[r2SCAN (VASP, relaxed)] gallium replacing silicon at site 1 (surrounded by 2 Ge and 2 Si) in atomic layer 4 of sample 17 of an amorphous Ti0.50(Si,Ge)0.50 contact on Si0.5Ge0.5: bulk-to-site segregation energy = -0.296 eV, electron injection barrier shift = 0.823 eV, volume expansion caused by the dopant = -1.14 Å^3
[PET-MAD (a learned potential)] Σ = 3 (112) boundary in molybdenum with the atom at its spacious site removed (2-fold cell): segregation energy per point defect = -0.187 eV, grain boundary expansion = 0.447 angstrom
[HSE] N hopping along Ge(for Si⁰)-Ge(for Si¹⁺)-SiH2(for O) at a Si(111)/SiO2 interface, model A (entry 19: Si-Si 2.30 Å, Si-O-Si 135°): form. energy w.r.t. the atom in c-Si = -0.397 eV, energy barrier for the hop = 1.99 eV
[HSE06 + spin-orbit coupling] As substituting for Si on the film side of the a-Ti0.33(Si,Ge)0.67/Si0.5Ge0.5 contact (site 7, coordinated to 4 Ti, 2 Ge and 2 Si, sample 4): bulk-to-site segregation energy = -1.07 eV, electron injection barrier shift = -0.0117 eV